Calculated properties

r²SCAN, against HSE06's band edges run on cubic BAs (F4̄3m), Hᵢ finished: defect donor level below the conduction band edge = 1.20 eV, ionization energy of the deepest defect level, measured from the nearer band edge = 0.75 eV, acceptor transition level relative to the valence band maximum = 1.09 eV, formation energy of interstitial H⁺ with the Fermi level at the valence band maximum = 2.42 eV
r²SCAN+rVV10, against HSE06's band edges run on AsSe₂ (C2), Hᵢ finished: defect donor level below the conduction band edge = 0.91 eV, acceptor transition level relative to the valence band maximum = 0.86 eV, ionization energy of the deepest defect level, measured from the nearer band edge = 0.86 eV, formation energy of interstitial H⁺ with the Fermi level at the valence band maximum = 0.64 eV
r²SCAN, against HSE06's band edges run on Cs2TiI6 (Fm-3m), interstitial H finished: defect donor level below the conduction band edge = 0.63 eV, acceptor transition level relative to the valence band maximum = 1.73 eV, ionization energy of the deepest defect level, measured from the nearer band edge = 0.63 eV, formation energy of interstitial H⁺ with the Fermi level at the valence band maximum = 0.40 eV
r²SCAN, against HSE06's band edges run on indium iodide (InI) (Pnma), Hᵢ (remark: relaxed again to a volume 10% larger than its try's) finished: defect donor level below the conduction band edge = 0.61 eV, acceptor transition level relative to the valence band maximum = 1.24 eV, ionization energy of the deepest defect level, measured from the nearer band edge = 0.61 eV, formation energy of interstitial H⁺ with the Fermi level at the valence band maximum = 0.56 eV
a hydrogen-like model (on r²SCAN's band mass) run on RbGa3O5 (Pmma), interstitial H (remark: a hydrogen-like estimate) finished: defect donor level below the conduction band edge = 0.04 eV, ionization energy of the deepest defect level, measured from the nearer band edge = 0.04 eV
r²SCAN, against HSE06's band edges run on α-quartz SiO₂ (P3₂21), Liᵢ finished: defect donor level below the conduction band edge = 1.41 eV, ionization energy of the deepest defect level, measured from the nearer band edge = 1.41 eV
r²SCAN+rVV10, against HSE06's band edges run on tungsten molybdenum sulfide (WMoS₄) (Pmma), Hᵢ finished: defect donor level below the conduction band edge = 0.53 eV, acceptor transition level relative to the valence band maximum = 1.13 eV, ionization energy of the deepest defect level, measured from the nearer band edge = 0.53 eV, formation energy of interstitial H⁺ with the Fermi level at the valence band maximum = 1.37 eV
r²SCAN, against HSE06's band edges run on Ba3Ca4H12BrCl (P-6), Na on Ca's site finished: defect donor level below the conduction band edge = 1.95 eV, acceptor transition level relative to the valence band maximum = 2.15 eV, ionization energy of the deepest defect level, measured from the nearer band edge = 1.95 eV